formula, space group, method, remark, result
MgMnNi4Au2N2, "I4/mmm, No. 139", r2SCAN meta-GGA, not the ground state, unit-cell parameter a 5.408 angstrom; c lattice constant 8.034 angstrom; mass density 10.40 g/cm^3; average nearest-neighbor distance 2.090 angstrom; shortest N–X distance (X in the first shell) 1.911 angstrom; maximum distance from N to its first-shell neighbors 2.106 angstrom
KLi2BiS4, "I-42m, No. 121", SevenNet-0 (machine-learned potential), -, ΔH_f -0.71 eV atom⁻¹